First-principles data

Crystal, Space group, Theory, Cell parameter a [angstrom], Lattice constant c [angstrom], ρ [g/cc], Average nearest-neighbor distance [angstrom], Shortest center-to-vertex distance in the Te coordination polyhedron [angstrom], Largest Te–ligand distance in the first coordination shell [angstrom]
Ge2Ga2Te5, P-3m1, rev-vdW-DF2, 4.121, 16.62, 6.269, 2.841, 2.747, 3.092